{"compound": "tetragonal TiNbWAl", "space_group": "P4mm, tetragonal", "system": "at 5 gigapascals", "method": "r2SCAN meta-GGA", "mean atomic volume [Å³ per atom]": 16}
{"compound": "tetragonal ordered Sc0.5Ga0.5N", "space_group": "P4/nmm, tetragonal", "method": "MS-PBEl", "mean atomic volume [Å³ per atom]": 11}